Simulation summary

rev-vdW-DF2 gives the band of the bend of PH bonded to two In and P (the higher in wavenumber of 2 such; 4 modes per cell) on InP(100)-(2×2), ending in P dimers with one H each (1.4 nm² supercell) a mean harmonic wavenumber weighted by IR intensity of 717 cm^-1. optB86b-vdW on r²SCAN geometries predicts that Co dissolved in tantalum(IV) carbide in Fm-3m, #225 (chemical potentials bounded by the elemental phases or spontaneous vacancy formation, competing compounds not considered) (remark: the same calculation in r2SCAN missed its lab check) has an activation energy for Ta-vacancy-mediated diffusion at equilibrium under Ta-rich conditions, referenced to the most stable site of 7.66 eV, a Ta-rich equilibrium activation enthalpy of diffusion via V_C, with its most stable site as the zero of energy of 2.50 eV, a C-rich equilibrium activation enthalpy of diffusion via V_Ta, with its most stable site as the zero of energy of 6.58 eV and an activation energy for C-vacancy-mediated diffusion at equilibrium under C-rich conditions, referenced to the most stable site of 3.81 eV. ωB97X-D3(BJ) gives gaseous WCl3⁺ (triplet, cation of: tungsten trichloride) (remark: a ground state's spin is unsure) a harmonic wavenumber of normal mode 1 of 6 in order of increasing frequency of 40 cm^-1, a harmonic wavenumber of normal mode 2 of 6 in order of increasing frequency of 50 cm^-1, a harmonic wavenumber of normal mode 3 of 6 in order of increasing frequency of 110 cm^-1, a harmonic wavenumber of normal mode 4 of 6 in order of increasing frequency of 465 cm^-1, a harmonic wavenumber of normal mode 5 of 6 in order of increasing frequency of 469 cm^-1 and a harmonic wavenumber of normal mode 6 of 6 in order of increasing frequency of 488 cm^-1. LC-ωPBE-D3(BJ)/SMD//B3LYP-D4 gives the splitting of the Si–O linkage of Si(OSiH3)2(NH2)-OSiH3 (a molecular model of silicon oxynitride) by a molecule of H3PO4 in aqueous media (extra explicit waters: 3, etchant: 1 M, mechanism: associative) (remark: this method missed its lab check) a free energy of the pre-reaction complex with respect to the isolated reactants at 25 °C of 8.0 kJ mol⁻¹, a free energy of TS1 (Si–O formation with H transfer) relative to the isolated reactants at 25 °C of 37.9 kJ mol⁻¹, a Gibbs free energy of the first intermediate (adduct) relative to the separated reactants at 25 °C of -24.1 kJ mol⁻¹, a Gibbs free energy of TS2 (Si–O bond formation) relative to the separated reactants at 25 °C of 23.1 kJ mol⁻¹, a relative Gibbs energy of the adduct INT2 (25 °C, separated reactants as zero) of -2.8 kJ mol⁻¹ and a G_rel of the 3rd TS (3 H transfers, T = 25 °C, separated reactants as reference) of 15.2 kJ mol⁻¹. r2SCAN meta-GGA predicts that an Al_i center in ordered Hf0.5Zr0.5O2 in Cmmm, #65 (remark: this charge state isn't settled) has a Bader charge of the Al atom in charge state +3 of 2.58 e and a Bader charge of the Al atom in charge state 0 of 2.58 e. rev-vdW-DF2 predicts that CH3C(CH2)O* → CH3CCH2* + O* on Mo(110) (remark: this method missed its lab check) has a reaction barrier measured from the adsorbed reactant of 0.65 eV. harmonic transition-state theory on rev-vdW-DF2 predicts that the reaction 2 NH* → NH2* + N* on N/Ti-terminated TiN(100) (remark: this method missed its lab check on barriers) has a log₁₀(k_1/s⁻¹), forward step, per site with θ = 1 for each adsorbed reactant, T = 200 °C of 1.9, a log₁₀(k_1/s⁻¹), forward step, per site with θ = 1 for each adsorbed reactant, T = 300 °C of 3.6, a log₁₀(k_1/s⁻¹), forward step, per site with θ = 1 for each adsorbed reactant, T = 400 °C of 4.9 and a log10 of the reverse reaction rate per site in s⁻¹ at unit coverages and 300 °C of 6.6. transition-state theory on optB88-vdW//r²SCAN+rVV10 (no better than guessing on published processes) predicts that the initial uptake of (2,4-dimethylpentadienyl)(ethylcyclopentadienyl)ruthenium after the inhibitor acetylacetone (enol) (100 Pa; a full layer wherever it stays) on bare TiN(100) surface versus an amorphous SiO2 surface with 4.1 OH per nm² (P_prec = 10 Pa) (remark: r2SCAN+rVV10 missed its lab check on sticking probabilities; first steps on ideal surfaces, not a film's selectivity; one patch of a glass that a learned potential made; the limits are for a further step that takes 1 s or no time; the slab has a lower form; this approach missed its lab check on selectivity; uptake on SiO2 is rough; uptake on TiN(100) is rough) has a lower-bound log₁₀ uptake-rate ratio, TiN(100)/SiO2, at 150 °C of -62.3 and an upper bound on log10(r_TiN(100)/r_SiO2) at 150 °C of -58.0.